Calculated properties

Compound, Space group, Method, Result
NiSbS, Pmn21, r²SCAN, bulk modulus K 94 GPa
VScMgS₄, "Imma, No. 74", r²SCAN shifted to the HSE06 gap, refractive index at 589 nm for light polarized along a 2.72; RI at 589 nm (along b) 2.64; refractive index along the c axis at 589 nm 2.85
GaPt₆Ni₅, "Cmmm, No. 65", r²SCAN, net magnetic moment μ 0.51 μB/atom
orthorhombic Pr₂SiO₄Te, -, r²SCAN shifted to the HSE06 gap, n∞ 2.35; electronic part of the relative permittivity (εel) 5.54; real refractive index (589 nm) 2.49; long-wavelength Δn 0.043; double refraction for 589 nm light 0.058; reciprocal dispersive power 12
ZrZn3, Pmmn, r²SCAN, resistivity–mean free path product along the worst axis 18.8 ×10⁻¹⁶ Ω m²
C₁₃H₁₀Cl₂N₂PtS, "P1̄, No. 2", r²SCAN+rVV10, "electron DOS effective mass 13 m_0; effective density of states at the conduction band edge at 300 K 1.2e+21 per cm³; splitting between the lowest and second-lowest conduction bands 0.17 eV; hole effective mass 8.0 m_0; m*_DOS,h 8.3 m_0; effective density of states in the valence band at 300 K 6e+20 per cm³"
CrK₂Sb₂S₆, "C2/m, No. 12", r²SCAN+rVV10, magnetization 0.094 T; spin polarization ratio at the Fermi level 51 %
CuCo₂Nb, "P4/mmm, No. 123", r²SCAN, "plasma frequency ωp 1.75 eV; rms band velocity at the Fermi level 3.28 ×10⁵ m/s; ρ0 × λ 58.2 ×10⁻¹⁶ Ω m²; minimum unscreened plasma frequency 1.61 eV; ωp,max 1.99 eV; ρλ along the most favorable axis 48.0 ×10⁻¹⁶ Ω m²"